Simulation summary

Task: estimate the RPBE on r2SCAN geometries result for an extra Be atom in amorphous NbN (relaxed from the largest voids, mean over sites) (remark: the same calculation in r2SCAN missed its lab check; a learned potential made the glass; the glass settled further at some sites; single hops understate the barrier to diffusion).
Answer: min Em (single hop) 1.20 eV and saddle-point solution energy of the lowest-barrier hop vs. bulk Be 1.05 eV

Task: estimate the r2SCAN+rVV10 result for an antiparallel bilayer of Bi2Se3 midway between AbCaB CbAcB and AbCaB AcBaC stacking (stacking written from the bottom layer up, anion sites capitalized) (remark: not checked against measurements).
Answer: energy relative to AbCaB CbAcB stacking 25.70 meV per unit cell and vertical separation between the closest atomic planes of neighboring layers 3.045 Å

Q: What does r²SCAN give for a gallium dangling bond bonded to three N with Ge substituted for the gallium atom, near the interface of SiO2 on the polar faces of Al0.25Ga0.75N (depth 0.6 Å in Al0.25Ga0.75N from interface 1 between metal-polar (0001) Al0.25Ga0.75N and SiO2) (remark: one site in one model; includes a wider rearrangement of the stack; not checked against measurements)?
A: The passivation reaction energy (negative if exothermic) exchanging atoms with Ge and α-Ga (Fermi level at mid-gap of Al0.25Ga0.75N) is 0.88 eV.

Q: What does HSE give for a defect pair of Si incorporated on the Hf sublattice and W incorporated on the Hf sublattice in monoclinic HfO2 (charge -1, spin 1/2, about C1 symmetry, nucleus: O with 1 Si at 1.70 Å and 2 Hf at 2.13 Å, 5.72 Å from the atom with the most spin) (remark: may be spin-contaminated)?
A: The PAW-sphere p spin population of the atom is -0.034 electrons.

Q: What does RPBE ΔSCF on r2SCAN+rVV10 geometries give for a Ru atom (bonded to 6 C, and to 2 Ru and 2 Al of the surface) of intact adsorbed RuCp2 on bare (110) face of RuAl (coverage 1.00 × 10¹⁴ cm⁻²) (remark: not checked against measurements; partly dissociated, with a bond stretched by over 18%; at best metastable, as a reacted form is lower; less sure for a transition metal in a compound)?
A: The core-level Ru 3d5/2 binding-energy shift (relative to Ru bonded to 10 C in gaseous RuCp2, after adding the adsorbate-free surface's work function) is -1.41 eV.

Q: What does r2SCAN+rVV10//rev-vdW-DF2 give for ring opening of adsorbed cyclo[CCCHCHCHCH] to CCHCHCHCHC* on Pt(111) (remark: not checked against measurements)?
A: The ΔEr (each adsorbed species calculated separately) is -0.22 eV.

Q: What does RPBE//r2SCAN+rVV10 give for the reaction O-H* + WF6 → O-WF5* + HF (first ligand exchange) on hydroxylated beta-Ga2O3 (010) surface with 5.8 terminal and 5.8 bridging OH groups per square nanometre (surface supercell of 1.37 nm²) (remark: not checked against measurements)?
A: The reaction energy from separated reactants to separated products is 0.25 eV, the energy of reaction from isolated reactants to isolated products, at the best site identified is -0.02 eV, the reaction energy excluding product desorption (separated reactants to adsorbed products) is -0.01 eV and the energy required to desorb the gaseous product is 0.26 eV.

Q: What does binary-encounter-Bethe (BEB) theory on G0W0 levels//ωB97X-D3(BJ) give for gaseous GeMe2Cl (name: chlorodimethylgermanium) (remark: not checked against measurements)?
A: The σ_ion (total, electron impact, 70 eV) is 13.7 Å², the σ_ion (total, electron impact, 100 eV) is 13.0 Å², the σ_ion (total, electron impact, 200 eV) is 9.88 Å², the σ_ion (total, electron impact, 500 eV) is 5.59 Å² and the σ_ion (total, electron impact, 1000 eV) is 3.34 Å².